DFT results

NiGe2 in Cmce | DFT (PBEsol) | net magnetic moment 0.00 μB/atom
CClF3 in Cmc21, orthorhombic | rev-vdW-DF2 | net magnetic moment 0.00 μB/atom
Mg4BaB5 in P4/mmm, tetragonal | r2SCAN meta-GGA | net magnetic moment 0.00 μB/atom
SiO2H2F2 in P21/c, monoclinic | r²SCAN+rVV10 | net magnetic moment 0.00 μB/atom
LiCdBO3 in P-6 | r2SCAN meta-GGA | net magnetic moment 0.00 μB/atom
ScBaCsBr6 in P21, monoclinic | r²SCAN+rVV10 | net magnetic moment 0.00 μB/atom
TiMg3BaN4 in I41/a, tetragonal | r2SCAN meta-GGA | net magnetic moment 0.00 μB/atom
Cr2GaTlO8 in C2/m, monoclinic | r2SCAN meta-GGA | net magnetic moment 0.00 μB/atom